Computed values

crystal  space group  theory  cell volume per atom [Å3/atom]
HfSi₆C₇  R3m  SevenNet-0+D3(BJ) (machine-learned potential)  11.0